r2SCAN predicts that orthorhombic CuAlZrS4 in Imma has an energy separation ΔE to the next valence band of 0.00 eV.